Compound, Symmetry, Functional, Volume per atom [A^3/atom]
MgZn2WO6, R3, HSE06 hybrid DFT, 11